formula, system, theory, mean distance between the dopant and its 12 nearest neighbours [angstrom], atomic volume change ΔΩ/Ω_0 [%]
γ′-TaCo₃, "substitutional beryllium impurity at the cobalt site, 16.7% Be", r2SCAN, 2.540, -0.866